WCoNi2 in I4/mmm / HSE / Fermi velocity averaged over the Fermi surface: 4.500 10⁵ m/s
hcp Hf in P63/mmc / WC+SOC (remark: doubtful) / Fermi velocity averaged over the Fermi surface: 3.335 10⁵ m/s
SnAu$_{3}$ in Fm-3m / SCAN (remark: doubtful) / Fermi velocity averaged over the Fermi surface: 11.00 10⁵ m/s
InSb in P63/mmc, at 1 GPa / MVS (remark: doubtful) / Fermi velocity averaged over the Fermi surface: 7.907 10⁵ m/s